DFT results

When CaAgO2 (Cmme) is calculated with r2SCAN, the R at λ = 450 nm is 32 %, the R at λ = 550 nm is 38 %, the R at λ = 633 nm is 50 % and the R at λ = 650 nm is 51 %. We ran r2SCAN on KRuIO6 (P312) and found that its hole eff. mass (ab plane) is 1.0 m0 and its m_h* along c is 26 m0. We ran r2SCAN on Co5Ni (Cm) and found that its PDOS(E_F) of cobalt 3d orbitals per eV per atom of Co is 0.72 and its PDOS(E_F) of nickel 3d orbitals per eV per atom of Ni is 0.53. When SrCa2Se3 (Immm) is calculated with r2SCAN+rVV10, the bulk modulus is 51 GPa. We ran r2SCAN on ScTi6Ge4 (R-3m) and found that its on-site magnetic moment m_Ti is 0.76 Bohr magnetons. We ran r2SCAN on La2Ni4PtGe3 (P-4m2) and found that its number of electrons in occupied 5d states per La atom is 2.2, its occupied La 5d band centre relative to E_F is -2.87 eV, its number of electrons in occupied 4f states per La atom is 0.2, its occupied La 4f band centre relative to E_F is -1.97 eV, its number of electrons in occupied 3d states per Ni atom is 8.9 and its occupied Ni 3d band centre relative to E_F is -1.87 eV. When Sc6MgAl5 (Cmmm) is calculated with r2SCAN, the PDOS(E_F) of scandium 3d orbitals per eV per atom of Sc is 0.65 and the PDOS(E_F) of aluminum 3p orbitals per eV per atom of Al is 0.13. When K2SeBr2Cl4 (I4/mmm) is calculated with r2SCAN+rVV10, the m_n* parallel to the (001) plane is 0.53 m0 and the conduction-band effective mass along c is 0.35 m0. When Li2Sc2IrPdSn2 (P-4m2) is calculated with r2SCAN, the number of electrons in occupied 3d states per Sc atom is 1.9, the occupied Sc 3d band centre relative to E_F is -1.84 eV, the number of electrons in occupied 5d states per Ir atom is 8.2, the occupied Ir 5d band centre relative to E_F is -2.49 eV, the number of electrons in occupied 4d states per Pd atom is 9.3 and the occupied Pd 4d band centre relative to E_F is -3.44 eV. When Ta11Nb5 (Pm) is calculated with r2SCAN, the ΔE_f is 0.00 eV atom⁻¹. We ran r2SCAN on KCo2As2 (I4/mmm) and found that its Co NQCC (absolute value) is 10.8 MHz, its highest zero-field quadrupole resonance frequency of the Co nuclei is 2.31 MHz, its principal EFG component V_zz at the As site is -4.17 ×10²¹ V/m², its EFG asymmetry parameter η at the As site is 0.00, its As NQCC (absolute value) is 31.3 MHz and its highest zero-field quadrupole resonance frequency of the As nuclei is 15.7 MHz. When SrInP (P3m1) is calculated with r2SCAN+rVV10, the volume is 28.1 A^3/atom. We ran r2SCAN+rVV10 on K2BaInAs2 (Pmc21) and found that its principal EFG component V_zz at the Ba site is 14.9 ×10²¹ V/m², its EFG asymmetry parameter η at the Ba site is 0.20, its Ba NQCC (absolute value) is 85.2 MHz, its highest zero-field quadrupole resonance frequency of the Ba nuclei is 42.9 MHz, its principal EFG component V_zz at the In site is 4.36 ×10²¹ V/m² and its EFG asymmetry parameter η at the In site is 0.97. When SrPd5In7 (Imm2) is calculated with r2SCAN, the σ_abs/V for a small spherical nanoparticle in water at λ = 400–700 nm is 20 μm²/μm³ and the σ_abs/V for a small spherical nanoparticle in water at λ = 700–1350 nm is 4.2 μm²/μm³. We ran r2SCAN+rVV10 on C17H19ClN2O3 (C2) and found that its bulk modulus is 17 GPa. When K7TaAs4 (Pmn21) is calculated with r2SCAN+rVV10, the m_e*[100] is 1.7 m0, the conduction-band effective mass along c is 1.9 m0 and the b-axis electron effective mass is 6.1 m0. We ran r2SCAN on RhNb3Te6 (P6322) and found that its absorptive part of the interband relative permittivity at 3 eV is 15 and its absorptive part of the interband relative permittivity at 5 eV is 9.9. We ran r2SCAN+rVV10 on YInS2 (R3m) and found that its bulk modulus is 44 GPa. When Li2BaV2O7 (R32) is calculated with r2SCAN, the electron effective mass m_n* (density of states) is 6.1 m0, the effective DOS N_c (T = 300 K) is 3.8e+20 per cm³, the CB1–CB2 separation is 0.00 eV, the hole effective mass m_h* is 7.7 m0, the DOS effective mass m*_DOS (holes) is 14 m0 and the effective DOS N_v (T = 300 K) is 1.3e+21 per cm³. We ran HSE06 on Na3MnSc2Se6 (C2/m) and found that its calculated VBM–CBM gap is 0.15 eV. We ran r2SCAN on Ba2InNpO6 (Fm-3m) and found that its volume is 15.7 A^3/atom. We ran r2SCAN on Mg3ZnO4 (P-43m) and found that its EFG asymmetry parameter η at the O site is 0.00, its O NQCC (absolute value) is 2.28 MHz and its highest zero-field quadrupole resonance frequency of the O nuclei is 0.685 MHz. When AuNb8Se20 (C2/m) is calculated with r2SCAN+rVV10, the net spin moment is 0.06 μB per atom. We ran r2SCAN+SOC on Na4HgBr4 (I4/m) and found that its spin splitting of the valence band is 0.00 meV, its spin-splitting parameter α of the valence band is 0.00 eV Å, its energy separation of the spin-split conduction bands is 0.00 meV and its spin-splitting strength α in the conduction band is 0.00 eV Å. When Cs2RhU3O12 (R-3m) is calculated with HSE06, the calculated VBM–CBM gap is 1.59 eV. We ran r2SCAN on Y3Rh7Pd2 (R-3m) and found that its absorptive part of the interband relative permittivity at 3 eV is 16 and its absorptive part of the interband relative permittivity at 5 eV is 6.7. When C8H4CuN4NiS4 (P42/mmc) is calculated with r2SCAN+rVV10, the PDOS(E_F) of copper 3d orbitals per eV per atom of Cu is 0.73, the PDOS(E_F) of nickel 3d orbitals per eV per atom of Ni is 0.34, the PDOS(E_F) of carbon 2p orbitals per eV per atom of C is 0.019, the PDOS(E_F) of nitrogen 2p orbitals per eV per atom of N is 0.11, the PDOS(E_F) of hydrogen 1s orbitals per eV per atom of H is 0.003 and the PDOS(E_F) of sulfur 3p orbitals per eV per atom of S is 0.083. When NiSnF4 (C2) is calculated with r2SCAN+U+rVV10 shifted to the HSE06 gap, the direct absorption edge (α = 1 μm⁻¹) is 4.08 eV, the calculated absorption onset energy minus bandgap is 0.02 eV, the direct absorption edge (α = 10 μm⁻¹) is 4.29 eV, the α_direct at λ = 589 nm is 0.00 per μm and the limiting efficiency of a 0.5-micrometre-thick solar cell based on the direct absorption spectrum is 0.0 %. When HgTeO3 (P-1) is calculated with r2SCAN, the average QTAIM charge of Hg is 1.10 e, the average QTAIM charge of Te is 2.35 e and the average QTAIM charge of O is -1.15 e. We ran r2SCAN on NaLiZnH4 (Cmcm) and found that its CBM effective mass is 0.63 m0. We ran r2SCAN+rVV10 on SrLaAuTeSe2 (Cmcm) and found that its pressure derivative of the band gap is 21.3 meV/GPa, its calculated hydrostatic deformation potential of the gap (dE_g/dlnV) is -0.84 eV, its calculated volume deformation potential of the minimum direct band gap is -0.88 eV and its bulk modulus is 39.7 GPa. When La2IrCl (R-3m) is calculated with r2SCAN+rVV10, the number of electrons in occupied 3p states per Cl atom is 5.4 and the occupied Cl 3p band centre relative to E_F is -6.33 eV.